Computed values

According to RPBE//r²SCAN+rVV10, the etch step (*Ge)2(*GeH)GeF + HF(g) + NH3(g) → (*Ge)2GeF2 + *GeH2 + NH3(g) (HF breaking the Ge-Ge dimer bond, with NH3 as the proton's relay) on germanium (100) surface in the 2×1 reconstruction with one hydrogen atom at each end of every dimer (1.28 nm² surface cell) (remark: not checked against measurements) has an E(slab with both reactants co-adsorbed) − E(slab) − ΣE(isolated molecules) of -0.37 eV.

At the r²SCAN+rVV10 level, the etch step (*N)2(*NH)Hf(NH2) + HF(g) + H2O(g) → (*N)2(*NH)HfF + H2O(g) + NH3(g) (HF replacing NH2, with H2O as the proton's relay; Hf in place of the reacting Si atom; the site also has a dative bond to *NH) on β-Si$_{3}$N$_{4}$(0001) with 6.0 × 10¹⁴ NH$_{2}$/cm² and 6.0 × 10¹⁴ NH/cm² (1.50 nm² surface cell) (remark: not checked against measurements; a proton is already shared or passed in the adsorbed state) shows an E(slab with both reactants co-adsorbed) − E(slab) − ΣE(isolated molecules) of -1.81 eV.

According to rev-vdW-DF2//r²SCAN+rVV10, the etch step (*O)Si(OH)3 + H2O(g) + H2O(g) → *OH + H2O(g) + Si(OH)4(g) (H2O breaking the last Si-O back bond, with a second H2O as the proton's relay; once the site has reacted with 2 H2O) on non-crystalline SiO$_{2}$ with free OH at an areal density of 1.4 nm⁻² (Si center with Si-O distances of 1.62, 1.62, 1.63 and 1.64 Å before reaction, 1.64 Å bond cleaved, 1.45 nm² simulation cell) (remark: not checked against measurements; one patch of a glass that a learned potential made; one site of one small amorphous model; the surface is metastable, as it has a lower form) has an E(slab with both reactants co-adsorbed) − E(slab) − ΣE(isolated molecules) of -1.19 eV, a ΔE$_{rxn}$ with reactants and products at infinite separation of 0.87 eV, an energy change on forming the adsorbed products from the separated reactants of -0.78 eV and an energy required to desorb both gaseous products of 1.66 eV.

At the HSE06-D3(BJ)//r²SCAN+rVV10 level, the etch step (*Ge)(*Si)(*SiH)GeF + HF(g) + H2O(g) → (*Ge)(*Si)GeF2 + *SiH2 + H2O(g) (HF breaking the Ge-Si dimer bond, with H2O as the proton's relay) on Si0.5Ge0.5(100)-(2×1), with one H on each dimer atom (at the Ge that starts bonded to F at 1.77, Si at 2.40, Si at 2.46 and Ge at 2.44 Å, whose 2.46 Å bond breaks, 1.22 nm² cell) (remark: not checked against measurements; one random arrangement of the alloy) shows an E(slab with both reactants co-adsorbed) − E(slab) − ΣE(isolated molecules) of -0.89 eV, a ΔE$_{rxn}$ with reactants and products at infinite separation of -0.60 eV, an energy change on forming the adsorbed products from the separated reactants of -0.87 eV and an energy required to desorb the volatile reaction product of 0.27 eV.